DFT results

At the r²SCAN level, Hf₆NiAl₂(231) (space group Ama2) (spin-paired calculation) shows an E_surf of 2.02 J m-2.